Calculated properties

crystal, symmetry, theory, result
Ti3Mn2Ag, "P4/mmm, No. 123", r²SCAN, plasma energy 3.5 eV; root mean square Fermi speed 0.37 ×10⁶ m/s; coupling weighted logarithmic mean phonon energy 19 meV; coupling weighted root mean square phonon energy 24 meV; lambda times mean square phonon energy 180 meV²; phonon energy below which half of lambda lies 23 meV
Hf5Ge3, "P6_3/mcm, No. 193", PBEsol with spin–orbit coupling, plasma energy 2.9 eV; root mean square Fermi speed 0.40 ×10⁶ m/s; coupling weighted logarithmic mean phonon energy 13 meV; coupling weighted root mean square phonon energy 16 meV; lambda times mean square phonon energy 63 meV²; phonon energy below which half of lambda lies 13 meV
NbB2, I41/amd, r²SCAN, plasma energy (a) 8.4 eV; plasma energy (c) 7.9 eV
Ti6Ni7Al16, "Fm-3m, No. 225", r²SCAN, plasma energy 2.4 eV; root mean square Fermi speed 0.33 ×10⁶ m/s; states of both spins at Fermi level 0.29 per eV per atom; electron phonon coupling lambda 0.30; transport electron phonon coupling 0.29; phonon energy below which half of the transport coupling lies 19 meV
Mg4RhPtSi2, "P-6m2, No. 187", r²SCAN, plasma energy 4.8 eV; root mean square Fermi speed 0.96 ×10⁶ m/s; coupling weighted logarithmic mean phonon energy 22 meV; coupling weighted root mean square phonon energy 28 meV; lambda times mean square phonon energy 140 meV²; phonon energy below which half of lambda lies 21 meV
SrIr2Ge2, I4/mmm, r²SCAN, plasma energy 4.0 eV; root mean square Fermi speed 0.71 ×10⁶ m/s; coupling weighted logarithmic mean phonon energy 14 meV; coupling weighted root mean square phonon energy 17 meV; lambda times mean square phonon energy 68 meV²; phonon energy below which half of lambda lies 13 meV
Sc2AsTe, "P6_3/mmc, No. 194", PBEsol with spin–orbit coupling, plasma energy 3.3 eV; root mean square Fermi speed 0.42 ×10⁶ m/s; coupling weighted logarithmic mean phonon energy 20 meV; coupling weighted root mean square phonon energy 23 meV; lambda times mean square phonon energy 110 meV²; phonon energy below which half of lambda lies 24 meV
BaIr2GaAs, I4mm, PBEsol with spin–orbit coupling, plasma energy 3.0 eV; root mean square Fermi speed 0.54 ×10⁶ m/s; states of both spins at Fermi level 0.24 per eV per atom; electron phonon coupling lambda 0.22; transport electron phonon coupling 0.22; phonon energy below which half of the transport coupling lies 11 meV
Ca2In, Pnma, r²SCAN, plasma energy 1.9 eV; root mean square Fermi speed 0.27 ×10⁶ m/s; coupling weighted logarithmic mean phonon energy 8.7 meV; coupling weighted root mean square phonon energy 12 meV; lambda times mean square phonon energy 49 meV²; phonon energy below which half of lambda lies 8.2 meV
Ca2SnGe2, "P4/mbm, No. 127", r²SCAN, plasma energy 4.1 eV; root mean square Fermi speed 0.65 ×10⁶ m/s; coupling weighted logarithmic mean phonon energy 12 meV; coupling weighted root mean square phonon energy 14 meV; lambda times mean square phonon energy 110 meV²; phonon energy below which half of lambda lies 12 meV
Ti2CN, "P4/mmm, No. 123", r²SCAN, plasma energy 5.9 eV; root mean square Fermi speed 0.65 ×10⁶ m/s; states of both spins at Fermi level 0.31 per eV per atom; electron phonon coupling lambda 0.49; transport electron phonon coupling 0.64; phonon energy below which half of the transport coupling lies 37 meV
LaPtGe, "I4_1md, No. 109", r²SCAN, plasma energy 3.0 eV; root mean square Fermi speed 0.37 ×10⁶ m/s; coupling weighted logarithmic mean phonon energy 9.4 meV; coupling weighted root mean square phonon energy 11 meV; lambda times mean square phonon energy 120 meV²; phonon energy below which half of lambda lies 8.9 meV
SrAu4Cd2, "I4/mmm, No. 139", r²SCAN, plasma energy 5.4 eV; root mean square Fermi speed 0.95 ×10⁶ m/s; coupling weighted logarithmic mean phonon energy 7.6 meV; coupling weighted root mean square phonon energy 9.3 meV; lambda times mean square phonon energy 28 meV²; phonon energy below which half of lambda lies 7.0 meV
Rh2Si, "Pnma, No. 62", r²SCAN, plasma energy (a) 3.0 eV; plasma energy (b) 2.9 eV; plasma energy (c) 3.5 eV
NiAs-type ScTe, P63/mmc, PBEsol with spin–orbit coupling, plasma energy 3.2 eV; root mean square Fermi speed 0.35 ×10⁶ m/s; states of both spins at Fermi level 0.80 per eV per atom; electron phonon coupling lambda 0.37; transport electron phonon coupling 0.42; phonon energy below which half of the transport coupling lies 13 meV
Zr3InN, "Cmcm, No. 63", r²SCAN, plasma energy (a) 5.0 eV; plasma energy (b) 2.1 eV; plasma energy (c) 2.9 eV